Calculated properties

DFT (PBEsol) predicts that Ca2Cs2H2Cl3F [Fmmm, no. 69] (remark: doubtful: the cell and its end members may not have kept one structure) has an enthalpy of mixing ΔH_mix from the P4/mmm end members CsCaHF2 and CsCaHCl2 of 22.45 meV/atom.